DFT results

formula; symmetry; case; functional; remark; result
4H-SiC; P63mc; Be on Si's site next to Ge on Si's site, 4H polytype, charge -2, on the Si site with 4 C at 1.89 to 1.90 Å, atom: Ge with 4 C at 1.91 to 1.98 Å, part of the defect; PBEsol ΔSCF on r²SCAN geometries; such values missed their lab check; Ge 2p BE shift referenced to the germanium-on-silicon defect with charge 0 -0.95 eV
gas-phase insertion Si(CH3)3(N(CH3)2) + GeH2 → CH3GeH2Si(CH3)2N(CH3)CH3; -; -; transition-state theory with Eckart tunneling on PW6B95-D3(BJ)//ωB97X-D3(BJ); "the same calculation in ωB97M-V missed its lab check on rates; may be far slower at low pressure"; "log10 of the high-pressure-limit rate constant (cm³ molecule⁻¹ s⁻¹) at 100 °C -22.0; log10 of the high-pressure-limit rate constant (cm³ molecule⁻¹ s⁻¹) at 200 °C -20.6; log10 of the high-pressure-limit rate constant (cm³ molecule⁻¹ s⁻¹) at 300 °C -19.6; log10 of the high-pressure-limit rate constant (cm³ molecule⁻¹ s⁻¹) at 400 °C -18.9"
N-substituted m-phase Hf0.5Zr0.5O2 (P21/c) with an anion-site N fraction of 3.12% and a compensating O-vacancy fraction of 1.56%; -; polar-phase (111) in-plane lattice, ε_∥ = -2%, this phase in its lowest-energy epitaxial orientation, single quasirandom Hf16Zr16O61N2 supercell; r²SCAN+rVV10; the monoclinic phase is strongly distorted; "ECN(N) 3.8; average length of bonds to N 2.126 Å"
copper; #225; pair of substitutional Mn and Ru atoms on the Cu sublattice, 108-site supercell, pair separation 3.57 Å, lattice-site separation 3.57 Å, 4 common host neighbors; PBEsol on rescaled r²SCAN geometries; the same calculation in r2SCAN missed its lab check on indium's pairs in Cu and Ag; E_bind (> 0 attractive, < 0 repulsive) 0.043 eV
step in which adsorbed NH3 and adsorbed F react to give adsorbed NH2 and adsorbed HF on Co/Si-terminated CoSi2(110); -; -; rev-vdW-DF2; this method missed its lab check; E_a relative to separately adsorbed reactants 1.42 eV
p(2×2) asymmetric-dimer reconstruction of clean Ge(100); -; "O atom (in C5O5W; bonded to C; 5.1 Å above the adsorbate-free surface's top heavy atom) of reacted W(CO)6 (split into C5O5W (on Ge) and CO (on Ge)), θ = 0.78 nm⁻²"; r²SCAN+rVV10; other products may be lower; internuclear distance of the oxygen-carbon bond 1.15 Å
amorphous Ta2O5 with a surface OH density of 4.7 nm⁻²; -; "C atom (in C6H17HfN2O; bonded to 2 H, N and C; one of 2 alike) of the adsorbed product of the step O-Hf(NEtMe)3* + H2O → O-Hf(NEtMe)2(OH)* + HNEtMe (earlier: Hf(NEtMe)4 binds at O-H and loses NEtMe as HNEtMe), θ = 0.79 nm⁻²"; r²SCAN ΔSCF on r²SCAN+rVV10 geometries; "its lab check passed, but had no case like this; one small patch, and a learned potential made the glass; the surface is metastable, as it has a lower form; the product may have lower forms"; C 1s core ionization energy (relative to the vacuum level of the surface with no adsorbate, calibrated using one experimental peak) 290.00 eV
m-hafnium oxide; -; W–H complex (W_Hf–H_i), N↑ − N↓ equivalent to 1 μB at q = +2 and 2 μB at q = +1, higher-lying local minimum at q = +1; DD-r²SCAN; "the pair isn't bound at some charges; the host also self-traps holes; such values missed their lab check"; full width at half maximum of the emission band at 0 K for hole capture at charge +1 0.55 eV
INT2 for cleavage of the Si-Si bond of the silicon model cluster SiH(SiH3)2-SiH3 by HF2⁻ in aqueous solution; -; "2 further explicit waters, etchant at 1 mol/L, associative path; at this point: with the bond broken and a new group on the center"; B3LYP-D4/C-PCM; -; "Si–Si(leaving group) distance 3.687 Å; Si–F distance to the incoming group 1.681 Å; angle between the newly bound group and the leaving group at the reaction center 170 degrees"
cobalt; #194; [1-210] step (for a miscut toward (10-10)) on the (10-11) surface, monolayer-high step on the unreconstructed (40-43) vicinal surface, 17.0 Å wide terraces with closely spaced top two planes, edge termination second lowest in PBEsol energy, with 6-fold coordinated Co as its least coordinated atom; PBEsol; such dipoles came out smaller than the few measured ones; step-induced dipole moment μ per edge repeat (μ > 0 lowers the work function) 0.223 D
bare Si(100), with buckled dimers (p(2×2)); -; "surface Si atom (bonded to 3 Si, and to N of the adsorbate; 0.5 Å below the adsorbate-free surface's top heavy atom) beside intact adsorbed EtNH2, coverage 0.85 per nm²"; HSE06 ΔSCF on r²SCAN+rVV10 geometries; -; "Si 2p3/2 core ionization energy (relative to the vacuum level of the surface with no adsorbate, calibrated using one experimental peak) 105.03 eV; XPS chemical shift of Si 2p3/2 from the substrate component 0.74 eV"
pristine Ru(0001); -; "band of the C-H stretch of CH3 bonded to C (the higher in wavenumber of 2 such; 2 modes per cell) at the reacting site after the step SiH3(NiPr2) → SiH3* + NiPr2*, computational cell 1.0 nm² in area"; rev-vdW-DF2; "not checked against measurements; the product may have lower forms"; integrated IR absorption intensity per cell, polarised along the surface normal 25 km/mol